Computed values

Crystal; Symmetry; System; experiment; Functional; Remark; Result
Mg2CdO3; P-3m1, No. 164; O-site N (next to 3 Cd and 3 Mg), substitution level 1/12; -; DFT (r2SCAN); doubtful; "cell spin magnetic moment 1 Bohr magnetons; maximum atom-resolved spin moment 0.592 Bohr magnetons"
InGa4Sb5; Cm, No. 8; Ga-site Hg (site 3 of 4), substitution level 1/12; -; DFT (PBEsol); -; "unit cell dimension a 7.624 Å; unit-cell parameter b 4.407 Å; c lattice constant 18.08 Å; mean dopant–neighbour distance over the 4 closest atoms 2.755 Å; ΔV_atom/V_atom 0.664 %"
anatase TiO2; -; -; formation enthalpy = -938.7 kJ/mol (anatase, 298 K); DFT (PBEsol); -; ΔHf -3.16 eV per atom
2H-SiC; P6_3mc, No. 186; Si-site Al, doped at 1 in 18, biaxially strained by -0.75% in the (0001) plane; -; DFT (PBEsol); -; energy of substitution 1.79 eV
B2 HfRu (110) surface; -; 9.1-Å-thick slab; -; PET-OMAD-S (machine-learned potential); -; surface energy 2.33 J m⁻²
GaAlN2; Pmn21; -; -; DFT (PBEsol); -; atomic volume 10.9 Å³ per atom
AgPb; Pm-3m; (110) surface, 12.9 Å film; -; DFT (PBE); -; "avg. NN distance rNN 3.101 Å; film thickness (nucleus to nucleus) 10.54 Å; minimum nearest-neighbour distance 3.071 Å"
Mg5ZnO6; C2/m, No. 12; O-site P (next to 6 Mg), substitution level 1/12; -; DFT (PBEsol); -; calculated HOMO-LUMO gap 0.000 eV